Ba3SrZn2Ir2O12 (Pn-3m, No. 224)
functional: r2SCAN
volume: 13 Å³ per atom

MgBe3TiB3P3O18 (P31c)
functional: HSE06
theoretical least direct gap: 4.43 eV
density: 2.79 g/cm³
energy above competing phases: 73 meV/atom

Zr3Be3Si2B (P-62m, No. 189)
functional: r2SCAN
shear modulus: 137 GPa
Young's modulus: 316 GPa

RbK2LiGe3Si (Pnma, No. 62)
functional: HSE06
theoretical least direct gap: 2.08 eV
theoretical band gap with spin-orbit coupling: 1.91 eV

Hf3V6MnAl2 (P3m1, No. 156)
functional: r2SCAN
theoretical band gap: 0.0 eV

BeSnBi2 (P3m1, No. 156)
functional: r²SCAN+rVV10
density: 7.91 g/cm³
energy above competing phases: 61 meV/atom
cohesive energy: 3.05 eV/atom
states at Fermi level: 0.13 per eV per atom

V2O5 (C2/m, No. 12)
functional: r²SCAN+U+rVV10
theoretical band gap: 2.4 eV
measured: V2O5 (Pmmn): band gap = 2.3 eV

Ti2Nb3Fe10Sn5 (Immm)
functional: r2SCAN
volume: 15 Å³ per atom

La3MoO6 (C2)
functional: r2SCAN
energy of formation: -3.2 eV per atom

Ca3Zr4As3 (I4/mmm)
functional: r2SCAN
energy of formation: -0.8 eV per atom

NiFeHfO5 (Pbam)
functional: r²SCAN+U
largest atomic moment: 1.86 μB
magnetisation: 0.00 T
lead of parallel spins over the best other order: -24 meV per magnetic atom

Mo3Ge2 (P63/mmc)
functional: r2SCAN
energy of formation: 0.1 eV per atom